Computed values

## reaction RuO(cymene)* → Ru(cymene)* + O* on Ru(10-15) precovered with 8.9 O per nm², 1.69 nm² cell, cymene: p-cymene
rev-vdW-DF2 results
remark: this method missed its lab check on clean surfaces' barriers; the layer rearranges into a lower form than its reference; the layer has a lower arrangement that the search missed; the search may have missed a lower arrangement of the layer
E_TS − E(separately adsorbed products): 1.11 eV

## HF etching of the In-O bond of the In(OH)2(H2O)-OZn(OH)(H2O)2 cluster (model of an In, Ga, Zn or Sn oxide, e.g. IGZO or ITO) in water, with 3 extra explicit water molecules and 1 M etchant, route where the new group first attaches to the metal
r2SCAN-D4/SMD//B3LYP-D4 results
remark: this method missed its lab check; the change with temperature is unreliable; the metal has fewer neighbors than in many solids, so may react far more easily than its film; the metal may hold too few waters; ωB97M-V's barriers on metals are below measured ones; forms with a further bridge, which can be much lower, were left out
log10 of the per-bond transition state theory rate in s⁻¹ at 80 °C in 1 M etchant: 8.0

## the gas-phase ion-pair formation e⁻ + Te(NMe2) → Te⁻ + NMe2⁺ (rearranged) + e⁻
B2GP-PLYP-D3(BJ)//ωB97X-D3(BJ) results
remark: not checked against measurements
reaction threshold energy from thermochemistry at 0 K: 5.80 eV

## Sb atom occupying an Pd site in amorphous Pd80Si20, avg. over sites
DFT-r2SCAN results
remark: not checked against measurements; a learned potential made the glass; some hops differ from the host atom's; sites were chosen for an easy hop of the host's atom
impurity–vacancy binding energy with a neighboring V_Pd (positive values mean attraction): 0.29 eV

## pristine Mo(110), band of the rock of CH3 bonded to three Mo (mixed with the torsion of CH3 bonded to three Mo; the lower in wavenumber of 2 such; one mode per cell) at the reacting site before the step Me* + H* → CH4 (earlier: CH4 dissociates at a bond to H), supercell cross-section 1.1 nm²
DFT-PBEsol results
remark: such values missed their lab check in r2SCAN+rVV10
harmonic wavenumber: 454 cm-1

## H-passivated Si(110) (initially one H per top-layer Si) with HF added at a coverage of 1.6 nm⁻², recoil ejection of F from the surface, 1.25 nm² slab at 0 K, outermost F launched along the outward normal, 1 bond to substrate Si
HSE06 on r2SCAN geometries results
remark: the same calculation in r2SCAN missed its lab check on differences between elements' cohesive energies
vertical dissociation energy for removing a neutral fluorine atom at fixed geometry: 6.44 eV

## a-In–Ga–Zn–O with cation ratio In:Ga:Zn = 3:1:1, In atom (bonded to 6 O; 3.36 Å from the defect) at an O vacancy holding two H (charge +2; as one H on metal and a hydroxyl; the missing O was bonded to 1 In and 2 Ga; nearest metals Ga at 1.9 Å, Ga at 2.2 Å, In at 2.8 Å, In at 3.4 Å and In at 3.5 Å)
DFT-r2SCAN results
remark: not checked against measurements; a learned potential made the glass; without the cell's charged background, about 0.2 eV higher per unit of positive charge; with the core hole its sign may differ
initial-state chemical shift of the In 1s binding energy from its mean in the defect-free film: 0.14 eV
defect-induced initial-state shift in the In 1s binding energy of the same atom: 0.18 eV

## SiO2/Si3N4 interface, Si atom (bonded to 2 O at 1.64 to 1.65 Å, 1 N at 1.70 Å and 1 Si at 2.38 Å; 1.5 Å from the defect's centre; 0.4 Å into the amorphous SiO2 from the interface) at an O vacancy (charge -1; spin moment 1 μB; 0.4 Å into the amorphous SiO2 from the interface) in a stack
DFT-HSE06 results
remark: one small model of the interface; the carrier is trapped on other atoms nearby
IAO-derived net atomic charge q(Si) in the ground state: 1.22 e